First-principles data

Calculations on the reaction Si2H6(g) → Si2H5* + H* (dissociative adsorption) at neighbouring atoms of two dimers in one row (bare Ge and bare Ge) on clean Si(001)-2×1 (2.36 nm² cell) with r2SCAN+rVV10 yield a d(Si–Ge) at the TS (bond formed) of 2.81 Å, a d(H–Ge) at the TS (bond formed) of 1.90 Å, a d(Si–H) at the TS (bond cleaved) of 1.68 Å and a lower limit of the transition-state imaginary frequency of 202 cm⁻¹.